Simulation summary

Formula, Space group, Functional, Remark, Formation energy per atom [eV atom⁻¹], expt.
orthorhombic La₂Pt, Pnma, r²SCAN, -, -0.92, -
tetragonal Y₂ScAlN₄, I4̄m2, TPSS, doubtful: it includes the strain energy of another functional's geometry, -1.53, -
TaMo3, Fm-3m, RPA@r²SCAN, -, -0.12, -
monoclinic Li₃Nb₂S₁₁, C2/c, HSE06, doubtful: it includes the strain energy of another functional's geometry, -0.82, -
Mg2CaBN3, P63/mmc, LDA, doubtful: it includes the strain energy of another functional's geometry, -1.05, -
monoclinic Cu₂HgGa₂S₅, Cm, MACE-MPA-0 (machine-learned potential), -, -0.47, -
orthorhombic CoSnAl₂, Cmcm, r²SCAN+rVV10, -, -0.12, -
orthorhombic Sc₄SnSe₃, Cmmm, HSE06, -, -1.49, -
trigonal LaBiAl₂O₆, P3̄m1, r²SCAN, -, -2.74, -
orthorhombic Co₅AgAl₆, Cmmm, PET-OMat-S (machine-learned potential), -, -0.45, -
cubic hafnium dodecaboride (HfB₁₂), Fm3̄m, BEEF-vdW, -, -0.20, -
tetragonal FeIr₂Rh, I4̄m2, SevenNet-l3i5 (machine-learned potential), -, -0.01, -
BaSrTe2, P4/mmm, RPA@r²SCAN, -, -2.04, -
trigonal Ta₂Pt₃S₄Se₆, P3m1, rev-vdW-DF2, -, -0.61, -
triclinic Ag₂AlGaSTe₃, P1, HSE06, -, -0.50, -
rhombohedral V₃Si₂C₂N₃, R3m, PBEsol, -, -0.61, -
orthorhombic La₃In₃Si, Imm2, PET-OMat-S (machine-learned potential), -, -0.52, -
rhombohedral Zr₆GaN, R3̄, LDA, doubtful: it includes the strain energy of another functional's geometry, -0.69, -
tetragonal CaIrFeP₂, I4̄m2, PBEsol, -, -0.89, -
trigonal Sr₃ZnSb₂O₉, P3̄m1, PBEsol, -, -2.20, -
monoclinic Sn₄Ge₂S₃Te₃, P2/m, vdW-DF3-opt2, -, -0.28, -
trigonal Pb₅HgSe₃Te₃, P3m1, r²SCAN, -, -0.48, -
tetragonal LiCu₂SbSe₄, I4̄2m, LDA, doubtful: it includes the strain energy of another functional's geometry, -0.33, -
tetragonal Mg₄HfZrFe₂Rh₈, I4/mmm, PET-OMat-S (machine-learned potential), -, -0.54, -
orthorhombic ordered Sn₀.₅Ge₀.₅Pb₄, Imm2, PET-OMat-S (machine-learned potential), -, 0.27, -
tetragonal InGaB₂N₄, I4̄2m, RPA@r²SCAN, -, -0.28, -
W2Re2S5Te3, P3m1, rev-vdW-DF2, -, -0.41, -
orthorhombic silver gallium selenide (AgGaSe₂), Ama2, HSE06, doubtful: it includes the strain energy of another functional's geometry, -0.50, "AgGaSe2 (I-42d): formation enthalpy = -239.4 kJ/mol (298 K, EMF)"
orthorhombic MgNb₂O₅, Cmcm, PBEsol, -, -2.61, -
orthorhombic HfZr₂C₂, Immm, GAM, -, -0.25, -
HfZr3Co4Ni4In4, P-43m, r²SCAN, -, -0.39, -
cubic Ba₄Fe, Pm3̄m, LDA, doubtful: it includes the strain energy of another functional's geometry, 0.49, -